formula & functional & remark & result \\
\hline
P213 RuSi(110) on F-43m YPtSb(110) & r²SCAN+rVV10 & - & work of separation per unit area 3.04 J m-2; shortest interatomic distance across the interface 2.42 Å; interface dipole 1.80 eV \\
trigonal Te(10-10)/hexagonal MoSe2(0001) heterojunction & r²SCAN+rVV10 with HSE06 band edges & - & ΔE_v (film relative to the substrate) 0.683 eV; ΔE_c (film relative to the substrate) -0.307 eV \\
film of cubic Ag(100) on orthorhombic Cu3Sn(001) & r²SCAN+rVV10 & - & work of separation per unit area 1.82 J m-2; shortest interatomic distance across the interface 2.55 Å; work function difference (film minus the substrate) -0.305 eV \\
film of cubic Al(110) on hexagonal Hf5Ge3(10-10) & r²SCAN+rVV10 & - & work of separation per unit area 3.25 J m-2; shortest interatomic distance across the interface 2.58 Å; work function difference (film minus the substrate) 0.321 eV \\
ML SnS/Fe(110) & r²SCAN+rVV10 & the sheet didn't stay whole & unrelaxed W_sep 3.24 J m-2; height of the monolayer above the substrate surface 2.41 Å; WF of the contact 5.04 eV; VL shift on addition of the two-dimensional layer -0.199 eV \\
Au/BAs(001) Schottky junction & r²SCAN & - & interfacial energy γ 0.655 J m-2 \\
cubic ZnTe(110)/cubic SrSe(100) heterojunction & r²SCAN+rVV10 with HSE06 band edges & - & ΔE_v (film relative to the substrate) 0.508 eV; ΔE_c (film relative to the substrate) -0.398 eV \\
ML MoTe2/Os(0001) & r²SCAN+rVV10 & - & unrelaxed W_sep 1.49 J m-2; height of the monolayer above the substrate surface 2.59 Å; WF of the contact 5.49 eV; VL shift on addition of the two-dimensional layer -1.13 eV \\
TiN(001) on N-ended TaN(0001) (tungsten carbide structure) & r²SCAN+rVV10 & - & interface separation energy 3.64 J m-2; work of adhesion W_ad (at most 2γ_metal) 3.56 J m-2; contact angle θ 0 °; interfacial spacing d 1.91 Å \\
tetragonal Nb5Se4(100)/orthorhombic Al2TiO5(010) interface, coincidence cell 3 & r²SCAN+rVV10 with HSE06 band edges & this method failed a lab check: a barrier's change between two metals on one substrate & electron barrier height 0.473 eV; hole barrier height 4.25 eV \\
Pd(111)–CaZrO3(001) (orthorhombic perovskite type) interface & r²SCAN+rVV10 & - & interfacial spacing d 1.91 Å \\
R3m InGaZnO4(11-20) on R-3m Sb2Te3(0001) & r²SCAN+rVV10 & - & work of separation per unit area 0.431 J m-2; shortest interatomic distance across the interface 3.03 Å; interface dipole 0.565 eV \\
interface of β-Al0.25In0.25Ga1.5O3 with β-AlIn0.5Ga0.5O3, coherently strained to (010)-oriented β-Ga2O3 & a dielectric-dependent hybrid + spin-orbit coupling & - & ΔE_c (second layer relative to the first layer) 0.0440 eV; calculated E_g(first layer) 5.02 eV; calculated E_g(second layer) 5.14 eV \\
interface of In0.25Al0.1875Ga0.5625As with Al0.6875Ga0.3125As0.75Sb0.25, coherently strained to (001)-oriented GaAs & HSE06 + spin-orbit coupling & - & ΔE_c (second layer relative to the first layer) 0.242 eV; ΔE_v (first layer relative to the second layer) -0.0787 eV; calculated E_g(first layer) 1.26 eV; calculated E_g(second layer) 1.43 eV \\
Fm-3m Au(111) on F-43m GaSb(111)A & r²SCAN+rVV10 & this method failed a lab check: work of separation & work of separation per unit area 1.19 J m-2 \\
film of cubic InSb(110) on monoclinic In2Si2O7(010) & r²SCAN+rVV10 & - & work of separation per unit area 1.17 J m-2; shortest interatomic distance across the interface 2.15 Å; interface dipole 0.105 eV \\
film of monoclinic TaSe3(001) on cubic PrPt2(111) & r²SCAN+rVV10 & - & work of separation per unit area 1.93 J m-2; shortest interatomic distance across the interface 2.40 Å; work function difference (film minus the substrate) 1.58 eV \\
film of cubic Lu2Sn2O7(110) on tetragonal ZrO2(100) & r²SCAN+rVV10 & - & work of separation per unit area 1.90 J m-2; shortest interatomic distance across the interface 2.02 Å; interface dipole 0.173 eV \\
monoclinic Cu6Sn5(110)/cubic CaS(100) interface & r²SCAN+rVV10 with HSE06 band edges & this method failed a lab check: a barrier's change between two metals on one substrate & electron barrier height 1.26 eV; hole barrier height 2.14 eV \\
1L-InSe/1L-MoTe2 & r²SCAN+rVV10 with HSE06 band edges & this method failed a lab check: barrier for holes & ΔE_v (bottom layer relative to the top layer) 1.31 eV \\
cubic GaAs(100)/tetragonal PbTiO3(100) heterojunction & r²SCAN+rVV10 with HSE06 band edges & - & ΔE_v (film relative to the substrate) 1.82 eV; ΔE_c (film relative to the substrate) 0.268 eV \\
Pd on BP(110) & r²SCAN & - & interfacial energy γ -0.175 J m-2 \\
film of cubic LaCd(100) on orthorhombic BaZnOS(010) & r²SCAN+rVV10 & - & shortest interatomic distance across the interface 2.95 Å; interface dipole -0.260 eV \\
film of cubic CsBr(110) on cubic Si(111), coincidence cell 4 & r²SCAN+rVV10 & - & shortest interatomic distance across the interface 2.44 Å \\